Simulation summary

Calculations on C₆FeGe₂P₆ in P-31m with rVV10 (remark: doubtful) yield a mean distance between the germanium site and the 6 closest atoms of 2.729 angstrom.

Calculations on GePb₃SSe₂Te in C2/m with r2SCAN meta-GGA yield a mean distance between the germanium site and the 6 closest atoms of 2.912 angstrom.

With DFT (PBEsol), we obtain for ordered Ge₀.₅Sn₀.₅S₀.₇₅Te₀.₂₅ in Cm a mean distance between the germanium site and the 6 closest atoms of 2.836 angstrom.

With r2SCAN meta-GGA, we obtain for GeSe₄Ta₂ in C2/m a mean distance between the germanium site and the 6 closest atoms of 2.827 angstrom.

Calculations on ordered Hf₀.₅Zr₀.₅GeO₄ in Cm with r2SCAN meta-GGA yield a mean distance between the germanium site and the 6 closest atoms of 2.022 angstrom.